Calculated properties

Task: estimate the r²SCAN result for BaSr2Ca2F10 [I4/mmm].
Answer: root-mean-square displacement of fluorine along the c axis at 298 K 0.101 Å and root mean square atomic displacement (F, ⊥ c, 298 K) 0.104 Å

Q: What does r²SCAN give for CuPS<sub>3</sub> [P4<sub>2</sub>/mnm]?
A: The root-mean-square displacement of copper along the c axis at 298 K is 0.138 Å, the root mean square atomic displacement (Cu, ⊥ c, 298 K) is 0.138 Å, the root-mean-square displacement of phosphorus along the c axis at 298 K is 0.092 Å, the root mean square atomic displacement (P, ⊥ c, 298 K) is 0.112 Å, the root-mean-square displacement of sulfur along the c axis at 298 K is 0.114 Å and the root mean square atomic displacement (S, ⊥ c, 298 K) is 0.124 Å.

Q: What does r²SCAN give for Ba<sub>3</sub>MgPt<sub>2</sub>O<sub>9</sub> [P-3m1]?
A: The root-mean-square displacement of barium along the c axis at 298 K is 0.074 Å, the root mean square atomic displacement (Ba, ⊥ c, 298 K) is 0.074 Å, the root-mean-square displacement of magnesium along the c axis at 298 K is 0.075 Å, the root mean square atomic displacement (Mg, ⊥ c, 298 K) is 0.076 Å, the root-mean-square displacement of platinum along the c axis at 298 K is 0.050 Å and the root mean square atomic displacement (Pt, ⊥ c, 298 K) is 0.051 Å.

Task: estimate the r²SCAN result for Ba2MnZn2As2O2 [I4/mmm].
Answer: root-mean-square displacement of arsenic along the c axis at 298 K 0.098 Å, root mean square atomic displacement (As, ⊥ c, 298 K) 0.086 Å, root-mean-square displacement of oxygen along the c axis at 298 K 0.117 Å and root mean square atomic displacement (O, ⊥ c, 298 K) 0.091 Å

Task: estimate the r²SCAN result for NaTiO(PO4) [P21/c].
Answer: root mean square displacement (RMSD) of P along the crystallographic a axis at 298 K 0.062 Å, root mean square displacement (RMSD) of P along the crystallographic b axis at 298 K 0.059 Å, root-mean-square displacement of phosphorus along the c axis at 298 K 0.069 Å, root mean square displacement (RMSD) of O along the crystallographic a axis at 298 K 0.085 Å, root mean square displacement (RMSD) of O along the crystallographic b axis at 298 K 0.081 Å and root-mean-square displacement of oxygen along the c axis at 298 K 0.087 Å

Task: estimate the r²SCAN result for Ba3Cu2Sc2O5S2 [I4/mmm].
Answer: root-mean-square displacement of barium along the c axis at 298 K 0.096 Å, root mean square atomic displacement (Ba, ⊥ c, 298 K) 0.081 Å, root-mean-square displacement of copper along the c axis at 298 K 0.124 Å, root mean square atomic displacement (Cu, ⊥ c, 298 K) 0.170 Å, root-mean-square displacement of scandium along the c axis at 298 K 0.076 Å and root mean square atomic displacement (Sc, ⊥ c, 298 K) 0.064 Å

Q: What does r²SCAN+U give for Ba3CrSn2O9 [C2/m]?
A: The root mean square displacement (RMSD) of Ba along the crystallographic a axis at 298 K is 0.070 Å, the root mean square displacement (RMSD) of Ba along the crystallographic b axis at 298 K is 0.070 Å, the root-mean-square displacement of barium along the c axis at 298 K is 0.070 Å, the root mean square displacement (RMSD) of Cr along the crystallographic a axis at 298 K is 0.056 Å, the root mean square displacement (RMSD) of Cr along the crystallographic b axis at 298 K is 0.058 Å and the root-mean-square displacement of chromium along the c axis at 298 K is 0.058 Å.

Q: What does r²SCAN give for MoO2-type TcO<sub>2</sub>?
A: The root mean square displacement (RMSD) of Tc along the crystallographic a axis at 298 K is 0.051 Å, the root mean square displacement (RMSD) of Tc along the crystallographic b axis at 298 K is 0.049 Å, the root-mean-square displacement of technetium along the c axis at 298 K is 0.050 Å, the root mean square displacement (RMSD) of O along the crystallographic a axis at 298 K is 0.070 Å, the root mean square displacement (RMSD) of O along the crystallographic b axis at 298 K is 0.072 Å and the root-mean-square displacement of oxygen along the c axis at 298 K is 0.071 Å.

Q: What does r²SCAN give for Al2BiS4 [P4/nnc, no. 126]?
A: The root-mean-square displacement of bismuth along the c axis at 298 K is 0.103 Å, the root mean square atomic displacement (Bi, ⊥ c, 298 K) is 0.114 Å, the root-mean-square displacement of aluminum along the c axis at 298 K is 0.084 Å, the root mean square atomic displacement (Al, ⊥ c, 298 K) is 0.116 Å, the root-mean-square displacement of sulfur along the c axis at 298 K is 0.099 Å and the root mean square atomic displacement (S, ⊥ c, 298 K) is 0.113 Å.

Q: What does r²SCAN+U give for MgV(CO<sub>3</sub>)<sub>2</sub> [R-3]?
A: The root-mean-square displacement of oxygen along the c axis at 298 K is 0.092 Å and the root mean square atomic displacement (O, ⊥ c, 298 K) is 0.072 Å.

Q: What does r²SCAN give for RbGaPH [P3m1]?
A: The root-mean-square displacement of hydrogen along the c axis at 298 K is 0.144 Å and the root mean square atomic displacement (H, ⊥ c, 298 K) is 0.203 Å.

Q: What does r²SCAN give for BDyPt3 [P4mm, no. 99]?
A: The root-mean-square displacement of dysprosium along the c axis at 298 K is 0.107 Å, the root mean square atomic displacement (Dy, ⊥ c, 298 K) is 0.077 Å, the root-mean-square displacement of platinum along the c axis at 298 K is 0.078 Å, the root mean square atomic displacement (Pt, ⊥ c, 298 K) is 0.068 Å, the root-mean-square displacement of boron along the c axis at 298 K is 0.083 Å and the root mean square atomic displacement (B, ⊥ c, 298 K) is 0.087 Å.

Task: estimate the r²SCAN+U result for Sr<sub>2</sub>FeO<sub>3</sub> [Immm].
Answer: root mean square displacement (RMSD) of Sr along the crystallographic a axis at 298 K 0.076 Å, root mean square displacement (RMSD) of Sr along the crystallographic b axis at 298 K 0.080 Å, root-mean-square displacement of strontium along the c axis at 298 K 0.071 Å, root mean square displacement (RMSD) of Fe along the crystallographic a axis at 298 K 0.081 Å, root mean square displacement (RMSD) of Fe along the crystallographic b axis at 298 K 0.062 Å and root-mean-square displacement of iron along the c axis at 298 K 0.070 Å

Task: estimate the r²SCAN result for Y<sub>3</sub>AlO<sub>6</sub> [R-3].
Answer: root-mean-square displacement of yttrium along the c axis at 298 K 0.066 Å, root mean square atomic displacement (Y, ⊥ c, 298 K) 0.059 Å, root-mean-square displacement of aluminum along the c axis at 298 K 0.068 Å, root mean square atomic displacement (Al, ⊥ c, 298 K) 0.064 Å, root-mean-square displacement of oxygen along the c axis at 298 K 0.077 Å and root mean square atomic displacement (O, ⊥ c, 298 K) 0.072 Å

Task: estimate the r²SCAN+rVV10 result for RbAuCl4 [C2/c].
Answer: root mean square displacement (RMSD) of Rb along the crystallographic a axis at 298 K 0.201 Å, root mean square displacement (RMSD) of Rb along the crystallographic b axis at 298 K 0.166 Å, root-mean-square displacement of rubidium along the c axis at 298 K 0.176 Å, root mean square displacement (RMSD) of Au along the crystallographic a axis at 298 K 0.170 Å, root mean square displacement (RMSD) of Au along the crystallographic b axis at 298 K 0.138 Å and root-mean-square displacement of gold along the c axis at 298 K 0.133 Å

Task: estimate the r²SCAN+rVV10 result for HgInAsSe [R3m].
Answer: root-mean-square displacement of selenium along the c axis at 298 K 0.123 Å and root mean square atomic displacement (Se, ⊥ c, 298 K) 0.151 Å